Formula & Space group & System & Functional & Theoretical E$_{g}$ [eV] \\
\hline
trigonal SrNa$_{2}$O$_{2}$ & P-3m1 & - & B1WC & 4.03 \\
hexagonal YHBrI & P6$_{3}$mc & -1% [0001] uniaxial strain & HSE06+D3 & 4.08 \\
Ta4GeSn3 & Cm & - & HSE06 & 0.00 \\
Zr3MnO & Pm-3m & - & SCAN+rVV10 & 0.00 \\